Simulation summary

Rb2AsOF5 (I4mm), +0.5% biaxial strain in the (110) plane / PBEsol / cell volume per atom 17.6 Å^3/atom